Simulation summary

formula, case, method, remark, result
a shorted capacitor of polar (Pca21) Hf0.5Zr0.5O2 (001) between Mo(110) electrodes, "8 cation planes thick, ordered alloy, at -1% biaxial strain, bcc Mo strained to fit the film, abrupt single-domain model, polarization counted from cubic fluorite", PBEsol on r2SCAN+rVV10 geometries, the same calculation in r2SCAN+rVV10 missed its lab check; includes any change in the interface's bonding, change in electron Schottky barrier height on polarization reversal (P away from minus toward the electrode) -0.17 eV
a shorted capacitor of wurtzite Zn0.67Mg0.33O (0001) between Rh-ended RhAl(001) electrodes, "8 cation planes thick, ordered alloy with zigzag chains of the rarer cation, CsCl-type RhAl strained to fit the film, abrupt single-domain model", RPBE on r2SCAN+rVV10 geometries, the same calculation in r2SCAN+rVV10 missed its lab check; the electrode is strained by up to 5.8%; a band edge may be pinned at the Fermi level; includes any change in the interface's bonding, change in electron Schottky barrier height on polarization reversal (P away from minus toward the electrode) -0.24 eV
polar tetragonal (P4mm) PbTiO3(001) slab between the (001) faces of two short-circuited vanadium electrodes, "16 cation planes thick, ending in TiO2 below and PbO above, bcc V strained to fit the film, abrupt single-domain model, at the bottom electrode", r2SCAN+rVV10, "this method missed its lab check; the electrode is strained by up to 7.9%; carriers spilled into the film in r2SCAN+rVV10, so barriers and fields reflect a pinned band edge, not the interface; electrons in the film probably pin an interface's barrier; sensitive to the k-mesh; includes any change in the interface's bonding", change in electron Schottky barrier height on polarization reversal (P away from minus toward the electrode) 0.22 eV
shorted FeCAP made of (001)-oriented Pca21 ZrO2 and Mo(110) electrodes, "8 cation planes thick, bcc Mo strained to fit the film, abrupt single-domain model, polarization counted from cubic fluorite, with 1 O removed for each outermost cation at its top interface, at the top electrode", RPBE on r2SCAN+rVV10 geometries, the same calculation in r2SCAN+rVV10 missed its lab check; includes any change in the interface's bonding, change in electron Schottky barrier height on polarization reversal (P away from minus toward the electrode) 0.68 eV
polar tetragonal (P4mm) PbZr0.5Ti0.5O3(001) slab between the (001) faces of two short-circuited iridium electrodes, "17 cation layers thick, (Zr,Ti)O2-terminated, ordered alloy, fcc Ir electrodes strained to the film, abrupt single-domain model", r2SCAN+rVV10, "this method missed its lab check; carriers spilled into the film in r2SCAN+rVV10, so barriers and fields reflect a pinned band edge, not the interface; includes any change in the interface's bonding", change in electron Schottky barrier height on polarization reversal (P away from minus toward the electrode) 1.26 eV; effective electrode screening length (λ_eff) 0.076 Å
polar o-phase (Pca21) Hf0.5Zr0.5O2 (001) layer between two grounded Si-terminated CoSi2 (001) contacts, "8 cation planes thick, ordered alloy, fluorite-type CoSi2 strained to fit the film, abrupt single-domain model, polarization counted from cubic fluorite, with 1/2 F added for each outermost cation at its top interface, at the top electrode", PBEsol with a finer k-mesh on r2SCAN+rVV10 geometries, the same calculation in r2SCAN+rVV10 missed its lab check; the electrode is strained by up to 5.1%; an electrode reconstructed; includes any change in the interface's bonding, change in electron Schottky barrier height on polarization reversal (P away from minus toward the electrode) -0.01 eV
"capacitor stack at 0 V (film: wurtzite ZnO (0001), both electrodes: Zr (0001))", "8 cation layers, hexagonal close-packed Zr strained to fit the film, single ferroelectric domain", LDA on r2SCAN+rVV10 geometries, "the same calculation in r2SCAN+rVV10 missed its lab check; an interface reacted; sensitive to the k-mesh; a band edge is near the Fermi level in r2SCAN+rVV10, so carriers may spill into the film; includes any change in the interface's bonding", change in electron Schottky barrier height on polarization reversal (P away from minus toward the electrode) 0.02 eV
short-circuited SrVO3(001)/Hf0.5Zr0.5O2(001)/SrVO3(001) capacitor with a polar Pca2_1 film and VO2-terminated electrodes, "8 cation planes thick, ordered alloy, cubic perovskite SrVO3 strained to fit the film, abrupt single-domain model, polarization counted from cubic fluorite", spin-polarized r2SCAN+rVV10 on geometries relaxed without spin, the same calculation in r2SCAN+rVV10 missed its lab check; the electrode is strained by up to 6.8%; an electrode reconstructed; sensitive to spin; includes any change in the interface's bonding, change in electron Schottky barrier height on polarization reversal (P away from minus toward the electrode) -0.63 eV